Simulation summary

Crystal  Symmetry  Method  Auxiliary-field quantum Monte Carlo correction to the cohesive energy [eV atom⁻¹]
SrGeO3  Pm-3m  AFQMC on cohesion (against r2SCAN+rVV10)  -0.17
tetragonal TlAgSe  P4/nmm, No. 129  AFQMC on cohesion (against r2SCAN)  0.08
trigonal AgSbTeO6  P312, No. 149  AFQMC on cohesion (against r2SCAN)  -0.04
trigonal AgAsTeO6  P312, No. 149  AFQMC on cohesion (against r2SCAN)  0.00
tetragonal ZnBeS2  I-42d, No. 122  AFQMC on cohesion (against r2SCAN)  0.00
tetragonal NaAlC  P4/nmm, No. 129  AFQMC on cohesion (against r2SCAN)  -0.05
zinc-blende AlP  F-43m  AFQMC on cohesion (against r2SCAN)  0.09
CsCl-type CsBr  Pm-3m  AFQMC on cohesion (against r2SCAN)  0.11